DFT results

CsAcTa2O7 [P4/mmm]
functional: DFT-r2SCAN
ΔEf: -3.23 eV per atom

Ni5PdBe4Zn3 [#107]
functional: DFT-r2SCAN
ΔEf: -0.36 eV per atom

Y2IrSi [#38]
functional: DFT-r2SCAN
ΔEf: -0.93 eV per atom

CsCuTe [#63]
functional: DFT-r2SCAN
ΔEf: -0.64 eV per atom

Sb2TeSe2 [#62]
functional: r²SCAN+rVV10
ΔEf: -0.22 eV per atom

W9FeAl [#65]
functional: DFT-r2SCAN
ΔEf: 0.00 eV per atom

Mg3WO6 [#206]
functional: DFT-r2SCAN
ΔEf: -2.76 eV per atom

Hf2Zr4Ru7Ag2 [I4/mmm]
functional: DFT-r2SCAN
ΔEf: -0.52 eV per atom

Ir2HgAs2 [I4/mmm]
functional: DFT-r2SCAN
ΔEf: -0.18 eV per atom

CsBa11La4Au24Zn8 [#191]
functional: DFT-r2SCAN
ΔEf: -0.71 eV per atom

Sc2MoC2Cl [#164]
functional: DFT-r2SCAN
ΔEf: -0.97 eV per atom

Mg2Ti2N [#164]
functional: DFT-r2SCAN
ΔEf: -0.83 eV per atom